Crystal; Symmetry; System; Functional; Calculated electronic band gap [eV]
CMg₂; No. 225; (111) surface, 9.4 Å film; BEEF-vdW; 0.44